| crystal | system | functional | remark | 300 K lattice thermal conductivity at a defect density of 1E21 cm-3 [W m-1 K-1] |
|---|---|---|---|---|
| 4H-SiC | gadolinium at the silicon position, 4H, Si(k) site, q = -1, free-carrier scattering neglected, directionally averaged | r²SCAN + T-matrix and Boltzmann transport | this method missed its lab check on dopants that give free carriers; the defect's scattering is probably a little low; rough, as it's largely extrapolated to long waves | 37.4 |